1. TaNb₂MoCo₈ (space group P3m1, no. 156), point defect Rh_{Co} (site 2 of 4), 1 out of 24: PBEsol density of electronic states g(E) within roughly 0.4 eV on either side of the Fermi level 1.479 states/eV per atom, spin polarization around the Fermi energy -3.43 %, maximum site-projected spin moment 0.478 μ_B
2. α-Sn (space group Fd-3m), Ni substituting for Sn, 1 in 32: PBEsol density of electronic states g(E) within roughly 0.4 eV on either side of the Fermi level 0.285 states/eV per atom